Computed values

monoclinic S6SnTe2 (C2/m, no. 12), (40-1) surface plane, S termination above Te by r2SCAN+rVV10 => calculated band gap energy at the crystal face 0.88 eV